1. amorphous indium gallium zinc oxide with an atomic ratio of In:Ga:Zn = 1:4:1, O atom (bonded to 2 Ga and 2 Zn; 3.61 Å from the defect) at interstitial H (charge -1; as a hydroxyl; nearest metals Ga at 2.4 Å, Ga at 2.4 Å, Ga at 2.5 Å, In at 2.7 Å and In at 2.9 Å): DFT-r2SCAN (remark: not checked against measurements; a learned potential made the glass; metals trap two of the electrons, and in HSE06 such forms are almost never as stable as charge +1; includes a lasting rearrangement of the glass; without the cell's charged background, about 0.2 eV higher per unit of positive charge; with the core hole its sign may differ) initial-state O 1s core-level binding energy shift relative to the O average in the defect-free film 0.41 eV, O 1s binding energy shift in the initial-state approximation, relative to the same atom without the defect 0.12 eV
2. amorphous In-Ga-Zn oxide (In:Ga:Zn = 3:1:1), O atom (bonded to 3 In and 1 Zn; 3.06 Å from the defect) at interstitial H (charge -1; as H on metal; nearest metals Zn at 1.6 Å, Zn at 1.7 Å, In at 2.6 Å, In at 2.7 Å and In at 3.5 Å): DFT-r2SCAN (remark: not checked against measurements; a learned potential made the glass; usually not the lowest form at this charge; includes a lasting rearrangement of the glass; without the cell's charged background, about 0.2 eV higher per unit of positive charge; with the core hole its sign may differ) initial-state O 1s core-level binding energy shift relative to the O average in the defect-free film -0.34 eV, O 1s binding energy shift in the initial-state approximation, relative to the same atom without the defect -0.01 eV
3. underdense amorphous InGaZnO4 of density 5.24 g/cm³, O atom (bonded to 1 In, 1 Ga and 2 Zn; 3.55 Å from the defect) at an O vacancy (charge +2; the missing O was bonded to 1 Ga and 2 Zn; nearest metals Zn at 2.1 Å, Zn at 3.1 Å, Zn at 3.3 Å, Zn at 3.4 Å and In at 3.4 Å): DFT-r2SCAN (remark: not checked against measurements; a learned potential made the glass; includes a lasting rearrangement of the glass; without the cell's charged background, about 0.2 eV higher per unit of positive charge; with the core hole its sign may differ) initial-state O 1s core-level binding energy shift relative to the O average in the defect-free film 0.31 eV, O 1s binding energy shift in the initial-state approximation, relative to the same atom without the defect -0.20 eV
4. amorphous indium gallium zinc oxide with an atomic ratio of In:Ga:Zn = 10:1:1, O atom (of a hydroxyl; neighbours Ga at 1.89 Å (which has 5 O), In at 2.18 Å (5 O); H at 0.976 Å; 0.98 Å from the defect) at interstitial H (charge -1; as a hydroxyl; nearest metals Zn at 2.3 Å, Ga at 2.4 Å, In at 2.6 Å, In at 2.6 Å and In at 2.9 Å): DFT-r2SCAN (remark: not checked against measurements; a learned potential made the glass; it may ionize in a larger cell; metals trap two of the electrons, and in HSE06 such forms are almost never as stable as charge +1; includes a lasting rearrangement of the glass; without the cell's charged background, about 0.2 eV higher per unit of positive charge; with the core hole its sign may differ) initial-state O 1s core-level binding energy shift relative to the O average in the defect-free film 1.03 eV, O 1s binding energy shift in the initial-state approximation, relative to the same atom without the defect 1.44 eV